We ran DFT (PBE) on CrTeO6 (Pmn2_1, No. 31) (using the MoTeO6 cell parameters) (remark: doubtful) and found that its mean density of states in a window of roughly ±0.4 eV centred on E<sub>F</sub> is 0.339 states/eV per atom.

We ran GLLB-SC on trigonal ordered Cd<sub>0.25</sub>Mg<sub>0.75</sub>S<sub>0.75</sub>Te<sub>0.25</sub> (P3m1) ((0001) biaxial strain, ε = +1%) and found that its calculated band gap is 2.2 eV.

When tetragonal AlSi<sub>2</sub>NbO<sub>8</sub> (I-4m2) is calculated with MACE-MPA-0+D3(BJ) (machine-learned potential), the lowest optical phonon frequency at Γ (imaginary shown as negative) is 53.70 cm^-1.

We ran DFT (PBE) on Na2PtO2 (Immm) (+2.4% biaxial strain in the (001) plane, other dimensions held) and found that its E<sub>strain</sub> is 8.814 meV atom⁻¹ and its avg. in-plane stress (+ = tension) is 4.242 GPa.

We ran PBE+U on orthorhombic Ca<sub>4</sub>GdGa<sub>2</sub>As<sub>6</sub> (Pbam) and found that its cell parameter a is 11.57 Å, its unit-cell parameter b is 13.43 Å and its unit-cell parameter c is 4.095 Å.

When monoclinic ordered Ge<sub>0.5</sub>Si<sub>0.5</sub>O<sub>2</sub> (Cc) ((100) biaxial strain, ε = -1%) is calculated with BLYP (remark: doubtful), the directional harmonic mean hole mass ⟨1/m<sub>h</sub>*⟩⁻¹ is 6.686 mₑ.

When SnSi2Ge3 (Cm) (Cm order) is calculated with PBE+SOC (remark: doubtful: it includes the strain energy of another functional's geometry), the configurational energy (Imm2 ordering taken as zero) is 15.37 meV atom⁻¹.

When C15 HfZn<sub>2</sub> (Fd-3m) is calculated with rev-vdW-DF2, the mean density of states in a window of roughly ±0.2 eV centred on E<sub>F</sub> is 1.165 states/eV per atom.